compound & system & method & remark & result \\
\hline
amorphous SiO$_2$ surface with an OH density of 4.1 nm⁻² & bis(cyclopentadienyl)cobalt adsorbed on a full inhibitor layer of bis(dimethylamino)dimethylsilane (bound by SiMe2(NMe2)2 + H* → SiC4H12N* + C2H7N; 2.1 per nm²), less one molecule per cell,, 1.45 nm² cell, gas at 10 Pa & transition-state theory on HSE06-D3(BJ)//r2SCAN+rVV10 & not checked against measurements; one patch of a glass that a learned potential made; the reference layer relaxed to a lower form; the slab has a lower form; with estimated vibrations & log10 of the equilibrium fractional coverage by the intact molecule, ignoring reactions (250 °C) -5.8 \\
amorphous Al$_2$O$_3$ surface with an OH density of 7.2 nm⁻² & MoCl5 adsorbed on a full inhibitor layer of butanoic acid (bound by nPrCOOH + OH* → C4H7O2* + H2O; 4.5 per nm²), less one molecule per cell,, 1.11 nm² cell, gas at 10 Pa & transition-state theory on HSE06-D3(BJ)//r2SCAN+rVV10 & not checked against measurements; one patch of a glass that a learned potential made; the reference layer relaxed to a lower form; the slab has a lower form; with estimated vibrations & log10 of the equilibrium fractional coverage by the intact molecule, ignoring reactions (400 °C) -2.1 \\
amorphous HfO$_2$ surface with an OH density of 6.7 nm⁻² & (cyclopentadienyl)tris(dimethylamido)hafnium adsorbed on a full inhibitor layer of trichloro(propyl)silane (bound by Si(nPr)Cl3 + H* → SiC3H7Cl2* + HCl; 2.5 per nm²), less one molecule per cell,, 1.19 nm² cell, gas at 10 Pa & transition-state theory on r2SCAN+rVV10 & not checked against measurements; one patch of a glass that a learned potential made; with estimated vibrations & log10 of the equilibrium fractional coverage by the intact molecule, ignoring reactions (250 °C) -5.8 \\
clean (0001) surface of ruthenium & HfCl4 adsorbed on a full inhibitor layer of bis(dimethylamino)dimethylsilane (bound by SiMe2(NMe2)2 → SiC6H17N2* + ½ H2; 1.9 per nm²), 1.57 nm² cell, gas at 10 Pa & transition-state theory on rev-vdW-DF2//r2SCAN+rVV10 & not checked against measurements; with estimated vibrations & log10 of the equilibrium fractional coverage by the intact molecule, ignoring reactions (250 °C) -8.0 \\
clean (110) surface of tungsten & Mo(C6H6)2 adsorbed on a full inhibitor layer of acetylacetone (enol) (bound by Hacac → C5H7O2* + ½ H2; 2.7 per nm²), 1.48 nm² cell, gas at 10 Pa & transition-state theory on rev-vdW-DF2//r2SCAN+rVV10 & not checked against measurements; a structure isn't fully relaxed; with estimated vibrations & log10 of the equilibrium fractional coverage by the intact molecule, ignoring reactions (250 °C) -8.0 \\
a-Si$_3$N$_4$ with 4.3 NH$_2$/nm² and 4.3 NH/nm² & (dimethylamino)dimethyl(octyl)silane adsorbed, 2.33 nm² cell, gas at 10 Pa & transition-state theory on rev-vdW-DF2//r2SCAN+rVV10 & not checked against measurements; one patch of a glass that a learned potential made; the slab has a lower form & log10 of the equilibrium fractional coverage by the intact molecule, ignoring reactions (250 °C) -7.8 \\
clean (110) surface of molybdenum & H2 adsorbed on a full inhibitor layer of methanethiol (bound by MeSH → CH3S* + ½ H2; 7.8 per nm²), 1.54 nm² cell, gas at 10 Pa & transition-state theory on r2SCAN+rVV10 & this method missed its lab check on layers' densities and losses & log10 of the equilibrium fractional coverage by the intact molecule, ignoring reactions (250 °C) -6.8 \\
bare Cu(111) & tetrakis(dimethylamido)hafnium adsorbed on a full inhibitor layer of 1-hexyne (bound by BuCCH → C6H9* + ½ H2; 6.1 per nm²), less one molecule per cell,, 1.48 nm² cell, gas at 10 Pa & transition-state theory on rev-vdW-DF2//r2SCAN+rVV10 & not checked against measurements; the reference layer relaxed to a lower form; with estimated vibrations & log10 of the equilibrium fractional coverage by the intact molecule, ignoring reactions (250 °C) -9.3 \\
bare TiN(100) & W(CO)6 adsorbed on a full inhibitor layer of butanethiol (bound by BuSH → C4H9S* + ½ H2; 5.6 per nm²), 1.78 nm² cell, gas at 10 Pa & transition-state theory on rev-vdW-DF2//r2SCAN+rVV10 & not checked against measurements; its electronic state is in doubt; the reference layer relaxed to a lower form; with estimated vibrations & log10 of the equilibrium fractional coverage by the intact molecule, ignoring reactions (250 °C) -11.1 \\
H/Si(110) (1 H on each first-layer Si) & PCl3 adsorbed, 1.25 nm² cell, gas at 10 Pa & transition-state theory on rev-vdW-DF2//r2SCAN+rVV10 & not checked against measurements & log10 of the equilibrium fractional coverage by the intact molecule, ignoring reactions (250 °C) -9.7 \\
Si0.5Ge0.5(100)-(2×1), with one H on each dimer atom & tetrakis(dimethylamido)hafnium adsorbed, 1.22 nm² cell, gas at 10 Pa & transition-state theory on rev-vdW-DF2//r2SCAN+rVV10 & not checked against measurements; one random arrangement of the alloy & log10 of the equilibrium fractional coverage by the intact molecule, ignoring reactions (250 °C) -9.8 \\
bare C54-TiSi2(001) & dicarbonyl(cyclopentadienyl)(ethyl)ruthenium adsorbed, 1.57 nm² cell, gas at 10 Pa & transition-state theory on r2SCAN+rVV10 & not checked against measurements; includes a rearrangement of the surface; the adsorbed molecule has a nearly broken bond; the slab has a lower form & log10 of the equilibrium fractional coverage by the intact molecule, ignoring reactions (250 °C) 0.0 \\
amorphous TiO$_2$ surface with an OH density of 4.1 nm⁻² & tricarbonyl(trimethylenemethane)ruthenium adsorbed on a full inhibitor layer of trimethoxy(propyl)silane (bound by Si(nPr)(OMe)3 + H* → SiC5H13O2* + CH4O; 2.0 per nm²), 1.46 nm² cell, gas at 10 Pa & transition-state theory on HSE06-D3(BJ)//r2SCAN+rVV10 & not checked against measurements; one patch of a glass that a learned potential made; with estimated vibrations & log10 of the equilibrium fractional coverage by the intact molecule, ignoring reactions (250 °C) -7.7 \\
(3 NH$_2$ + 1 NH$_3$) per 4 top Al atoms on AlN(0001) & MoO2Cl2 adsorbed, 1.00 nm² cell, gas at 10 Pa & transition-state theory on rev-vdW-DF2//r2SCAN+rVV10 & not checked against measurements; includes a surface proton's move; the polar slab has an unscreened field & log10 of the equilibrium fractional coverage by the intact molecule, ignoring reactions (250 °C) -9.7 \\